First-principles data

When the reaction HfH* + F* + SiH4(g) → HfH2* + SiH3F(g) at a top Hf atom (originally bonded to 6 F) on non-crystalline HfF4 (lateral cell area of 1.39 nm²) is calculated with RPBE//r2SCAN+rVV10 (remark: not checked against measurements; one site of one small amorphous model), the energy of reaction for ligand uptake is 0.29 eV.
When the first transition state in the aqueous cleavage of the Si-H bond of Si(OH)F2-H by HF (3 further explicit waters, etchant at 1 mol/L, associative path; at this point: Si-F forms and H transfer) is calculated with ωB97M-V/SMD//B3LYP-D4, the Wiberg bond index (WBI) for the Si-H bond to the departing group is 0.85, the net atomic charge of the silicon centre from intrinsic atomic orbitals is 1.77 e, the leaving-hydrogen IAO charge is -0.21 e and the Si-F Wiberg bond order (forming bond) is 0.17.
We ran ωB97X-D3(BJ) on the product complex of the gas-phase reaction Si(CH3)3(NHSi(CH3)3) + Si(OH)2(OSiH3)2 → Si(CH3)3(OSi(OH)(OSiH3)2) + Si(CH3)3(NH2) (singlet; second reactant: a molecular model of a geminal silanol; surface modeled: silica) and found that its molar entropy at 298 K and 1 bar referenced to the isolated reactants is -195.9 J/(mol K) and its Σq_Hirshfeld (atoms of reactant 1) is 0.21 e.
When the In_Si defect in sinoite (Si2ON2) is calculated with r2SCAN, the number of unpaired spins in charge state 0 is 1, the number of unpaired spins in charge state -1 is 0.0 and the number of unpaired spins in charge state -3 is 0.0.
When a neutral K atom interacting with a neutral As atom in vacuum (lowest state found, referenced to the free atoms) is calculated with scalar-relativistic CCSD(T) (remark: not checked against measurements), the interatomic potential at 2.6 Å is -0.472 eV.
When an N atom (bonded to O, and to Ru of the surface) of intact adsorbed NO on bare RuAl (110) substrate (adsorbed at a surface density of 1.00 × 10¹⁴ per cm²) is calculated with r2SCAN+rVV10 (remark: at best metastable, as a reacted form is lower), the N–O bond length is 1.16 Å, the distance from adsorbate N to the bonded surface Ru atom is 1.76 Å and the perpendicular height above the outermost heavy atom of the adsorbate-free substrate is 2.1 Å.
We ran HISS on Sn on Hf's site next to a vacancy of O in monoclinic HfO2 (P21/c) (on the O site with 3 Hf neighbours at a mean 2.08 Å, net spin 0 μB at charge +2 and 1 μB at charge +1, in a metastable form at charge +2) (remark: one charge is never the lowest (negative U); the host also self-traps holes; such barriers missed their lab check, and real ones can be far lower) and found that its ΔE_b for hole capture, q = +1 (classical, from potential energy curves along the configuration coordinate) is 0.98 eV and its Marcus barrier for valence-band hole capture by the +1 charge state is 0.80 eV.
We ran PBEsol on r2SCAN+rVV10 geometries on the perovskite compound SrTiO3 ((110) film at -3% biaxial strain, space group Imm2, pseudocubic axes a ≤ b) (remark: this method missed its lab check) and found that its electronic contribution to the permittivity along a is 6.32, its optical dielectric constant along the b axis is 6.32 and its optical-frequency dielectric constant for E ∥ c is 6.32.
When the reaction SiCl2(g) + H* → SiHCl2* (insertion in a surface bond) at a surface Si atom on H-terminated Si(001)-(2×1) under +1.5% in-plane strain (2.44 nm² slab cell) is calculated with ωB97M-V//r2SCAN+rVV10 (remark: not checked against measurements), the adsorption energy prior to reaction, negative for binding is -0.60 eV and the E(product) − E(separated reactants) is -1.85 eV.
We ran HISS + transition-state theory with a kT/h prefactor on oxygen vacancy near the a-HfO2/a-Al2O3 interface (0.9 Å into the amorphous HfO2 from interface 1, total charge +2, reaction: H in the O vacancy + H on a nearby anion → the vacancy + H2) (remark: one path at one site in one model; may include a change elsewhere in the stack; the products have a lower arrangement; not checked against measurements) and found that its log10 k_−1 (k_−1 in s⁻¹, reverse step, ZPE-corrected) at 125 °C is 6.5 and its log10 k_−1 (k_−1 in s⁻¹, reverse step, ZPE-corrected) at 400 °C is 9.3.
We ran ωB97M-V//ωB97X-D3(BJ) on the gas-phase dissociative electron attachment e⁻ + SnMe2(OMe) → SnMe2 + OCH3⁻ (remark: not checked against measurements) and found that its thermodynamic threshold energy at 0 K is 0.74 eV.
When the gas-phase electron-impact dissociative ionization e + OsO4 → OsO3⁺ + O + 2e is calculated with B2GP-PLYP-D3(BJ)//ωB97X-D3(BJ) (remark: not checked against measurements; spin-contaminated), the thermodynamic threshold energy at 0 K is 16.19 eV.